pyrochlore In2Ge2O7; HSE; computed least direct gap: 3.12 eV [experiment: In2Ge2O7 (C2/m): band gap 4.43 eV]
paraelectric Sn2P2S6; HSE; computed least direct gap: 2.56 eV; computed band gap with spin-orbit coupling: 2.39 eV